DFT results

rSCAN predicts that tetragonal Mn2Sb (P4/nmm) has a DOS near E_F (about ±0.4 eV) of 0.489 states/eV per atom and a highest spin moment of any atom of 4.128 μ_B. Experimentally, it has an ordered moment of 3.87 μB (Cu2Sb type, for Mn, M(II) site).
r2SCAN+SOC predicts that TiWS₄ (Imma, No. 74) (at 20 GPa) (remark: doubtful: the average over energy may be far from the value at the Fermi level itself, and can even change the other way) has a DOS near E_F (about ±0.4 eV) of 0.410 states/eV per atom.
DFT-PBEsol predicts that Ga (R3̄m, No. 166) has a DOS near E_F (about ±0.4 eV) of 0.273 states/eV per atom.
DFT-PBEsol gives Mo₄Ti₃ZrSi₈ (C2, No. 5) (-2.25% uniaxial strain along [100]) a DOS near E_F (about ±0.4 eV) of 0.611 states/eV per atom, a strain-induced change in total energy of 2.233 meV atom⁻¹ and a stress along the uniaxial loading direction (positive for tension) of -1.565 GPa.
DFT-PBEsol gives Ti₂TaBa₃O₉ (P4/mmm, No. 123) (at 9 GPa) a DOS near E_F (about ±0.4 eV) of 0.173 states/eV per atom.
r2SCAN+rVV10 gives MoTaSe₄ (P3̄m1, No. 164) (+1.5% biaxial strain in the (0001) plane) (remark: doubtful) a DOS near E_F (about ±0.4 eV) of 0.334 states/eV per atom.
DFT-r2SCAN gives Th₂P₂SeS (P2₁/m, No. 11) (at 3 GPa) a DOS near E_F (about ±0.4 eV) of 0.233 states/eV per atom.
DFT-PBE predicts that TiZr₂HfSi₈ (Cm, No. 8) (+4.5% shear strain between [001] and [010]) has a DOS near E_F (about ±0.4 eV) of 0.272 states/eV per atom, a strain-induced change in total energy of 11.15 meV atom⁻¹ and a τ_shear of 4.910 GPa.